DFT results

Calculations on a surface Cu atom (bonded to H and 9 Cu, and to O of the adsorbate; 0.2 Å above the adsorbate-free surface's top heavy atom) beside the adsorbed product of the step OH* → O* + H* (earlier: OH is adsorbed alone) on clean Cu(111) surface (coverage 1.14 per nm²) with RPBE ΔSCF on r2SCAN+rVV10 geometries (remark: the product may have lower forms) yield a Cu 2p3/2 binding energy (referenced to the Fermi level, calibrated to one measured line) of 932.50 eV and a ΔBE(Cu 2p3/2) vs. the substrate peak of -0.31 eV.